Calculations on the reaction Si-H* + EtOH → Si-OEt* + H2 (EtOH = ethanol) on Si(100)-(2×1) with H-Si-Si-H surface dimers (one H per dimer atom) (surface cell area 1.18 nm²) with HSE06-D3(BJ)//r2SCAN+rVV10 (remark: r2SCAN+rVV10 missed its lab check on barriers) yield an energy barrier with respect to the adsorbed state of 1.47 eV and a transition-state level, with the zero of energy at the separated reactants of 1.14 eV. Calculations on the reaction O-H* + Si3H8 → O-SiH(SiH3)2* + H2 on SiOCH model surface of methylated a-SiO2 (2.8 Si-CH3/nm², 1.4 OH/nm²) (surface cell area 1.45 nm²) with rev-vdW-DF2//r2SCAN+rVV10 (remark: r2SCAN+rVV10 missed its lab check on barriers; one patch of a glass that a learned potential made; the slab may have a lower form) yield an energy barrier with respect to the adsorbed state of 1.59 eV and a transition-state level, with the zero of energy at the separated reactants of 1.09 eV.